First-principles data

We ran r2SCAN on r2SCAN+rVV10 geometries on a surface Hf atom (bonded to 6 O, and to N of the adsorbate; 1.8 Å below the adsorbate-free surface's top heavy atom; one of 2 alike) beside reacted Zr(NMe2)4 (split into C6H18N3Zr (on Hf and O) and C2H7N (with H from the slab, with no bond to the surface)) on hydroxylated m-HfO2(-111) with terminal and bridging OH coverages of 2.3 and 2.3 nm⁻² (coverage 0.76 per nm²) (remark: other products may be lower) and found that its initial-state Bader charge of Hf (no core hole) is 2.64 e, its final-state Bader charge of Hf, including the core-hole charge is 2.76 e and its max–min spread in initial-state Hf 4f7/2 chemical shifts among like atoms is 0.09 eV.